[r²SCAN] Ga vacancy near the interface of coherently strained In0.5Ga0.5As on InP(001), 2.3 Å into the In0.5Ga0.5As from interface 1, site bonded to 4 As (remark: one site in one model; shallow levels aren't counted; the defect moves or rebonds away from this site): stable charge across the gap of In0.5Ga0.5As = 1 e